DFT results

## Ta2SiGe in P2/m
r2SCAN meta-GGA results
mean distance from the Ta site to its 12 nearest neighbours: 2.875 Å

## YLu2F3Br6 in C2/m, -0.5% uniaxial strain along [001]
CAM-B3LYP+SOC results
computed smallest direct gap: 8.089 eV